formula & symmetry & case & functional & remark & result & lab value \\
\hline
gas-phase dissociative ionization e⁻ + SeH(vinyl) → Se(vinyl)⁺ (rearranged) + H + 2 e⁻ & - & - & r2SCAN-D4//ωB97X-D3(BJ) & not checked against measurements; a ground state's spin is unsure & thermochemical threshold energy at 0 K 11.51 eV & - \\
Mo(C6H6)(CO)3* → Mo(C6H6)(CO)2* + CO* on Mo(110) precovered with 11.4 O atoms/nm² & - & surface cell area 1.75 nm² & RPBE//rev-vdW-DF2 & the layer has a lower arrangement that the search missed; the layer rearranges into a higher form than its reference, and a lower one may exist & energy of the transition state relative to the gas-phase reactant 1.67 eV & - \\
hydroxylated α-Al2O3(0001) (15.3 nm⁻² bridging OH) with 4.4 nm⁻² adsorbed HCl & - & 1.37 nm² surface cell & rev-vdW-DF2//r2SCAN+rVV10 & - & shift of the vacuum level from the unmodified surface (against the potential deep in the slab) 2.84 eV & - \\
gas-phase dissociative ionization e⁻ + GeMe3F → GeMe2F + CH3⁺ + 2 e⁻ & - & - & CCSD(T)//ωB97X-D3(BJ) & not checked against measurements & thermochemical threshold energy at 0 K 13.34 eV & - \\
gas-phase reaction PdCl2(cod) → PdCl2 + cod & - & cod: 1,5-cyclooctadiene & PBE0-D3(BJ) & not checked against measurements; spin-orbit coupling is treated only roughly & bond dissociation enthalpy at 298 K 267.1 kJ/mol; reaction entropy at 298 K and 1 bar 195 J/(mol K) & - \\
[NbO(O2)2(H2O)2]− in water & - & roughly pentagonal bipyramidal, singlet, ligand bound by 4 O; ligand, in any protonation state: peroxide & B3LYP-D4/C-PCM with no outer waters & - & shortest bond length from Nb to the ligand's O 1.996 Å; longest bond length from Nb to the ligand's O 2.023 Å; bond length from Nb to oxo 1.756 Å; shortest bond length from Nb to water 2.238 Å; longest bond length from Nb to water 2.505 Å & - \\
bismuth-doped InAs (F-43m) with a dopant concentration of 5.6×10²⁰ atoms/cm³ (3.12% of the arsenic replaced) & - & ordered doping with neutral centers, lattice parameters constrained to undoped r2SCAN+rVV10 values, excluding spin-orbit coupling & HSE06 on r2SCAN geometries & not checked against measurements & number of free carriers per dopant in the host's bands 0.00; computed band gap of the undoped host 0.381 eV; computed gap between the doped cell's filled and empty bands (at the sampled k-points) 0.335 eV & - \\
reaction Ru(acac)2(CO)2(g) + 25 O3(g) → Ru(s) + 12 CO2(g) + 25 O2(g) + 7 H2O(g) & - & acac: acetylacetonate & ωB97M(2) with measured sublimation enthalpies & the same calculation in ωB97M-V missed its lab check & reaction enthalpy at 298 K -100.12 eV & - \\
the gas-phase reaction SnF2 → SnF + F & - & - & a collision-limit estimate on CCSD(T)//PBE0-D3(BJ) & not checked against measurements; spin-orbit coupling is treated only roughly & log10 of an upper bound on the high-pressure rate constant in s⁻¹ (200 °C) -39.4; log10 of an upper bound on the high-pressure rate constant in s⁻¹ (300 °C) -29.7; log10 of an upper bound on the high-pressure rate constant in s⁻¹ (400 °C) -22.9 & - \\
low-density a-InGaZnO4 (ρ = 4.75 g/cm³) & - & Zn atom (with a share of the trapped electrons; neighbours O at 1.92, 2.09 and 2.09 Å; nearest metal Zn at 2.32 Å; 2.51 Å from the defect) at interstitial H (charge -1; as a hydroxyl; nearest metals Zn at 2.4 Å, Zn at 2.4 Å, Zn at 2.5 Å, Zn at 2.5 Å and Ga at 2.6 Å) & r2SCAN & not checked against measurements; a learned potential made the glass; it may ionize in a larger cell; metals trap two of the electrons, and in HSE06 such forms are almost never as stable as charge +1; without the cell's charged background, about 0.2 eV higher per unit of positive charge; with the core hole its sign may differ & initial-state Zn 1s binding-energy shift (relative to its element's mean in the defect-free film) 0.37 eV; initial-state Zn 1s binding-energy shift (relative to the same atom without the defect) 0.24 eV & - \\
amorphous HfO2 film surface with an areal OH density of 6.7/nm² & - & reaction O-[C6H11]* + Ru(EtCp)2 → O-Ru(EtCp)* + [C6H11]EtCp (Ru(EtCp)2 = bis(ethylcyclopentadienyl)ruthenium) at a full inhibitor layer of 3-hexyne (bound by hexyne + H* → C6H11*; 2.5 per nm²), 1.19 nm² supercell & HSE06-D3(BJ)//r2SCAN+rVV10 & not checked against measurements; one patch of a glass that a learned potential made; the separated products may be too high & reaction energy (from the separated reactants to the separated products) 2.90 eV & - \\
vanadium disilicide & P6222, no. 180 & (10-11) surface, outer planes as cut: VSi/Si/Si2/Si at depths of 0.0/0.5/1.1/1.7 Å & RPBE//rev-vdW-DF2 & not checked against measurements & work function 4.07 eV & VSi2 (P6222): work function = 3.2 eV (298 K) \\
orthorhombic Pca2_1 ZrO2 with La and Ti on 6.25% and 3.12% of the cation sites and compensating V_O on 1.56% of the O sites & - & fully relaxed at zero stress, one Zr29La2TiO63 special quasirandom structure, uniform switching path that exchanges the polar and spacer layers & PBEsol & not checked against measurements & switching barrier 22.9 meV per formula unit; energy of the reversed state relative to the start, with the dopants left in place 0.1 meV per formula unit; spontaneous polarization (half the charge switched along c) 47.6 μC/cm² & - \\
the gas-phase reaction [BaMe2]2 → 2 BaMe2 & - & - & a collision-limit estimate on PBE0-D3(BJ) & not checked against measurements & log10 of an upper bound on the high-pressure rate constant in s⁻¹ (200 °C) -1.0; log10 of an upper bound on the high-pressure rate constant in s⁻¹ (300 °C) 2.7; log10 of an upper bound on the high-pressure rate constant in s⁻¹ (400 °C) 5.2 & - \\
alpha-gallium sesquioxide & - & P_{Ga} center, charge state +2, free-carrier scattering neglected, defect concentration 1 × 10²⁰ cm⁻³, directionally averaged & HSE06 (partly with r2SCAN force constants) + T-matrix and Boltzmann transport & the same calculation in r2SCAN missed its lab check on dopants that give free carriers; the defect's scattering is probably a little low & reduction of the lattice thermal conductivity at 300 K 8.5 %; added thermal resistivity at 300 K 6.4 m K/kW & - \\
bare Al(111) & - & - & r2SCAN on r2SCAN+rVV10 geometries & - & work function 4.07 eV & - \\